C on Si's site next to a vacancy of Si in diamond cubic Si in Fd-3m (charge -1, spin 1/2, about Cs symmetry, nucleus: Si with 3 Si at 2.37 to 2.49 Å, 3.66 Å from the atom with the most spin, mean of 2 alike) was studied in DD-PBE0 on HSE06 geometries (remark: the isotropic part lacks core polarization), where its isotropic hyperfine constant a(²⁹Si) equals -30.5 MHz and its silicon-29 dipolar hyperfine coupling constant (A∥ − A_iso)/2 equals -1.94 MHz.